{"formula": "Ba3Ca2Si2N6", "sg": "#15", "case": "at 300 kelvin", "xc": "DFT (r2SCAN)", "50% quantile of the κL-weighted phonon frequency distribution for a 100 nm grain size [cm^-1]": 57, "90% quantile of the κL-weighted phonon frequency distribution for a 100 nm grain size [cm^-1]": 258}
{"formula": "GaVO3", "sg": "Cmcm", "case": "at 600 K", "xc": "r²SCAN+U", "50% quantile of the κL-weighted phonon frequency distribution for a 100 nm grain size [cm^-1]": 135, "90% quantile of the κL-weighted phonon frequency distribution for a 100 nm grain size [cm^-1]": 307}